Compound & Space group & Case & Method & Remark & Result \\
\hline
gaseous GeOBr2 & - & name: dibromooxogermanium & binary-encounter-Bethe (BEB) theory on G0W0 levels//ωB97X-D3(BJ) & not checked against measurements & electron ionization (EI) cross-section peak energy 68 eV \\
an O vacancy near the interface of monoclinic ZrO2(001) on amorphous SiO2 & - & 0.5 Å into the monoclinic ZrO2 from interface 2, at a site bonded to 1 Si + 2 Zr & HISS & one site in one model; a metastable level in HSE06; a nearby site is lower; a lower state of another sort isn't counted; the same calculation in HSE06 missed its lab check & CTL (+2/+1) relative to the m-ZrO$_2$ VBM 5.37 eV \\
reaction AlH(CH$_3$)$_2$* → Al(CH$_3$)$_2$* + H* on Al-terminated Al$_3$Ta(110) precovered with 8.6 CH$_3$ per nm² & - & supercell area of 1.4 nm² & optB88-vdW//rev-vdW-DF2 & the same calculation in rev-vdW-DF2 missed its lab check on clean surfaces' barriers; an adsorbed state may be short-lived; the layer has a lower arrangement that the search missed; the layer rearranges into a higher form than its reference, and a lower one may exist & activation energy from the adsorbed reactant 1.66 eV \\
amorphous indium aluminum oxide (In:Al = 2:1 in atomic ratio) with interstitial hydrogen & - & mean across sites & HISS & a learned potential made the glass; not checked against measurements; in r2SCAN it would probably ionise first at some sites & lowest barrier for a single H hop between metal atoms, charge state -1 0.92 eV \\
YAG (YAG) & Ia-3d & argon interstitial defect, using elemental reference phases for the atomic chemical potentials & rev-vdW-DF2 with HSE06 band edges & a lower state may be missing; not checked against measurements & formation energy ΔE$_f$ with the Fermi level at the center of the bandgap 8.11 eV; ground-state defect charge for E$_F$ − E$_V$ = E$_g$/2 0.00 e \\
amorphous In$_2$O$_3$ (a-In$_2$O$_3$) & - & O atom (bonded to 3 In at 2.07 to 2.16 Å), sample 7, generated by quenching, no defect introduced & LAK on r2SCAN geometries & such values missed their lab check; a learned potential made the glass & oxygen-17 quadrupolar coupling C_Q 4.79 MHz \\
initially bare Si(100), with buckled dimers (p(2×2)), after adsorbing 0.8 S per nm² & - & reaction 1/2 S2(g) → S(surface), 1.18 nm² cell & rev-vdW-DF2//r2SCAN+rVV10 & r2SCAN+rVV10 missed its lab check on metals & mean differential reaction energy over the range from zero to this coverage -2.35 eV \\
α-cristobalite SiO$_2$(101) surface with 2.4 OSi(CH3)3 and 2.4 OH groups per nm² & - & N atom (in a molecule with no bond to the surface; bonded to 2 N; accepting an H bond from O) of intact adsorbed benzotriazole, surface coverage 0.61 nm⁻² & r2SCAN ΔSCF on r2SCAN+rVV10 geometries & its lab check passed, but had no case like this; one of several forms of this termination & N 1s binding energy (referenced to the vacuum level of the adsorbate-free surface, calibrated to one measured line) 405.57 eV \\
CH2 adsorbed on Ir(111) precovered with 1.9 (MeCp) per nm² & - & 1.61 nm² cell & optB88-vdW//rev-vdW-DF2 & the same calculation in rev-vdW-DF2 missed its lab check on clean surfaces; an adsorbed state may be short-lived; the clean surface's cell may differ in width & E$_{ads}$ − E$_{ads}$(clean surface), positive if weaker 0.08 eV \\
ruthenium & No. 194 & C-F pair, with C interstitial and F substituting off-center for Ru,, pair at 4.79 Å in a cell of 96 lattice sites, no bridging host atoms, 6 Ru in the first shell of C, 3 in that of F & r2SCAN & - & displacement of F from the ideal lattice site 0.71 Å \\
reaction Rh(hfac)(CO)2* → Rh(hfac)(CO)* + CO* on Rh(100) & - & hfac: hexafluoroacetylacetonate & rev-vdW-DF2 & this method missed its lab check & activation energy from the adsorbed reactant 0.22 eV; transition-state energy referenced to the vapor-phase reactant -4.04 eV \\
amorphous indium gallium zinc oxide with an atomic ratio of In:Ga:Zn = 1:2:1 & - & Zn atom (bonded to 5 O; 2.29 Å from the defect) at interstitial H (charge -1; as H on metal; nearest metals Ga at 1.5 Å, Zn at 2.3 Å, Ga at 3.1 Å, Ga at 3.2 Å and Ga at 3.2 Å) & HSE06 on r2SCAN geometries & such values missed their lab check; a learned potential made the glass; usually not the lowest form at this charge; the sign means little, as η is near 1 & ⁶⁷Zn NQCC (C_Q) 17.0 MHz \\
HfZrO$_4$ (HZO) & Pc & pair made of a fluorine dopant on an oxygen site and an yttrium dopant on a zirconium site, polar orthorhombic phase, Hf and Zr in alternate (001) planes, charge +1, spin 1/2, on the O site with 1 Hf and 2 Zr at a mean 2.11 Å, about C1 symmetry, nucleus: Zr with 7 O at 1.99 to 2.27 Å, 3.11 Å from the atom with the most spin & r2SCAN on HSE06 geometries & a lower, rearranged state exists; the isotropic part is numerically unsure by about 3 MHz; the isotropic part lacks core polarization; in a test radical the isotropic part was over 25% off the all-electron value & a$_{iso}$(⁹¹Zr) 2.16 MHz \\
Ni_6/β-Si$_3$N$_4$(10-10) with surface NH$_2$ and NH densities of 4.5 and 4.5 nm⁻², respectively & - & best structure from the search, no reaction with the substrate & PBEsol & the same calculation in r2SCAN+rVV10 missed its lab check; an atom lies within the surface; rests on an intact structure that is metastable against reacting with the surface & fragmentation energy, N → 4 + 2 atoms, both fragments adsorbed 2.38 eV \\
indium zinc oxide (amorphous, 5 In per 1 Zn) & - & O atom (bonded to 4 In; 3.40 Å from the defect) at interstitial H (charge -1; as H on metal; nearest metals In at 1.7 Å, In at 2.5 Å, In at 3.1 Å, In at 3.3 Å and In at 3.4 Å) & HSE06 on r2SCAN geometries & such values missed their lab check; a learned potential made the glass; usually not the lowest form at this charge; includes a lasting rearrangement of the glass & oxygen-17 quadrupolar coupling C_Q 2.96 MHz \\
gallium zinc oxide (amorphous, 1 Ga per 2 Zn) & - & O atom (bonded to 2 Ga and 1 Zn at 1.82 to 2.02 Å), sample 7, generated by quenching, no defect introduced & LAK on r2SCAN geometries & such values missed their lab check; a learned potential made the glass & oxygen-17 quadrupolar coupling C_Q 4.97 MHz \\